Crystal; Symmetry; Functional; Result
NbAsO4; #15; r²SCAN; enthalpy of formation -2.2 eV atom⁻¹
Ba2AgS2I2; #139; r²SCAN+rVV10; average volume per atom 32 A^3/atom
Zr2Al; #139; PBE; enthalpy of formation -0.3 eV atom⁻¹
Hg2Cd(TeO3)2; #146; r²SCAN; net magnetization 0.0 Bohr magnetons per atom